Simulation summary

Q: What does GGA-PBEsol give for a (111) thin film of Ni<sub>3</sub>Fe (about 8 Å thick, with platinum in place of the outermost nickel)?
A: The net magnetic moment μ is 1.1 μB/atom.

Q: What does DFT-LDA give for the (110) surface of MnNiAl2 (space group P4/mmm) (3.9 Å film)?
A: The net magnetic moment μ is 0.6 μB/atom.